DFT results

formula, system, method, result
an isolated pair of neutral Ga and Xe atoms, lowest electronic state found, scalar-relativistic r2SCAN, ε_HOMO(R = 0.7 Å) -2.53 eV; ε_HOMO(R = 0.8 Å) -2.38 eV; ε_HOMO(R = 0.9 Å) -2.37 eV; ε_HOMO(R = 1 Å) -2.43 eV; ε_HOMO(R = 1.1 Å) -2.51 eV; ε_HOMO(R = 1.2 Å) -2.58 eV
pair of neutral K and Nb atoms in vacuum, best candidate found for the electronic ground state, scalar-relativistic r2SCAN, ε_HOMO(R = 0.25 Å) -5.08 eV; ε_HOMO(R = 0.3 Å) -5.05 eV; ε_HOMO(R = 0.35 Å) -5.29 eV; ε_HOMO(R = 0.4 Å) -4.06 eV; ε_HOMO(R = 0.45 Å) -4.10 eV; ε_HOMO(R = 0.5 Å) -4.49 eV
pair of neutral Ne and Cs atoms in vacuum, best candidate found for the electronic ground state, scalar-relativistic r2SCAN, ε_HOMO(R = 3.25 Å) -2.26 eV
pair of neutral He and Au atoms in vacuum, best candidate found for the electronic ground state, scalar-relativistic r2SCAN, ε_HOMO(R = 1.4 Å) -5.15 eV; ε_HOMO(R = 1.5 Å) -5.34 eV; ε_HOMO(R = 1.6 Å) -5.49 eV; ε_HOMO(R = 1.8 Å) -5.73 eV; ε_HOMO(R = 2 Å) -5.89 eV; ε_HOMO(R = 2.2 Å) -6.03 eV